First-principles data

Formula  Symmetry  Functional  Result
monoclinic MgPb3TeSe3  Pm  PET-OMAD-S (machine-learned potential)  arithmetic mean of the Voigt and Reuss shear moduli 18.93 GPa; polycrystalline Young's modulus (Hill) 48.58 GPa; Poisson's ratio (Voigt–Reuss–Hill average) 0.283; speed of sound (longitudinal, polycrystalline) 2.889 km s⁻¹; polycrystalline transverse sound velocity 1.590 km s⁻¹; θ_D from elastic constants 173.7 K
tetragonal BaAl2ZrO6  P4/mmm  MACE-MPA-0 (machine-learned potential)  formation enthalpy -2.96 eV per atom
tetragonal Nb7Ru  I4/mmm  DFT (PBEsol)  formation enthalpy -0.13 eV per atom
rhombohedral ordered RbCu3Sn0.5Ge0.5  R3m  r2SCAN-L  DOS near E_F (about ±0.2 eV) 0.238 states/eV per atom